r²SCAN+rVV10 gives NiCrTe4 [P2/m, monoclinic] a magnetization M of 0.00 μB/atom.
DFT-PBEsol predicts that the (100) surface of Sc2Co5GaB2 [P4/mbm] (no spin) has a surface energy γ of 2.81 J m⁻².
r²SCAN+U predicts that Co8AlO4(PO4)3F4 [P1, triclinic] has a ρ_calc of 4.31 g/cm3 and an energy above the convex hull of competing phases of 79 meV per atom.
DFT-r2SCAN gives TaNi5 [Cmmm, orthorhombic] a calculated electronic band gap of 0.00 eV.
DFT-r2SCAN predicts that Zr2BS [P63/mmc] has a volume of 16.5 Å3/atom.
DFT-r2SCAN predicts that BaMg6Hg2 [P4/mmm, tetragonal] has a ρ_calc of 4.88 g/cm3, an energy above the convex hull of competing phases of 26 meV per atom, a cohesion energy of 1.70 eV/atom and a total DOS at the Fermi energy of 0.48 per eV per atom.
DFT-r2SCAN predicts that the Ti4CuAg (001) surface [P4/mmm, tetragonal] has a surface energy γ of 1.46 J m⁻².
r²SCAN+rVV10 gives the Cs2BeF4 (001) surface [Pnma, orthorhombic] a χ (semilocal DFT) of -0.94 eV and an ionization energy (IE) calculated with a semilocal XC functional of 7.02 eV.
DFT-r2SCAN predicts that the (10-17) surface of YHfN2 [R-3m] has a surface energy γ of 1.83 J m⁻².
DFT-r2SCAN gives the point defect V_Ag^{×} in K2Ag2GeS4 [Fddd, orthorhombic] a change in net magnetic moment per vacancy of 0.89 μ_B.
r²SCAN+rVV10 gives the BaSrCeBiO6 (01-1) surface [P-1, triclinic] (remark: perhaps lowered by a distortion) a surface energy γ of 0.75 J m⁻².
the study of doping limits (r²SCAN, against HSE06's band edges) gives CdIn2GeN4 [Pmn2_1, orthorhombic] a p-type dopability limit above the valence band edge of 2.20 eV, an n-type Fermi-level pinning position below the conduction band edge of -1.68 eV and a max(n-type doping limit below CBM, p-type doping limit above VBM) of 2.20 eV.
r²SCAN+rVV10 predicts that the PbLa2Se4 (100) surface [I-42d, tetragonal] has a valence band maximum below the vacuum level of 5.07 eV.
DFT-r2SCAN gives Ni2Te3O8 [C2/c] a bulk elastic modulus of 58 GPa.
r²SCAN+rVV10 predicts that La5Bi2Sb2 [Cmce] has a bulk elastic modulus of 49 GPa.
DFT-r2SCAN gives Sm11Y5O24 [P1, triclinic] a volume of 15.9 Å3/atom.
r²SCAN+rVV10 predicts that the NaGeN (11-21) surface [P6_3mc, hexagonal] (remark: may be polar) has a surface energy γ of 1.04 J m⁻².
r²SCAN+U gives RaFe2(PO4)2 [P2_1/c, monoclinic] a ΔHf of -2.48 eV/atom.
DFT-r2SCAN predicts that the (100) surface of MgCoSi2 [Cmcm] (no spin) has an electron work function of 4.09 eV.
DFT-HSE06 gives Bi2Ge3Se6 [R3m, rhombohedral] a calculated electronic band gap of 0.00 eV.
DFT-HSE06 gives Zn2TiON2 [Cmc2_1, orthorhombic] a calculated electronic band gap of 3.37 eV.
r²SCAN, with faces that a learned potential relaxed and DFT didn't predicts that CuHgF4 [I4/mcm, tetragonal] (face: (0 0 1)) has an energy of formation of a 5 nm nanocrystal based on surface slabs optimised with an ML potential instead of DFT of -1.675 eV/atom.
DFT-HSE06 predicts that Na6Sr18PbRu5O36 [P-3] has a calculated electronic band gap of 0.00 eV.
DFT-r2SCAN predicts that MgB2O4 [Pbcn] has a magnetization M of 0.00 μB/atom.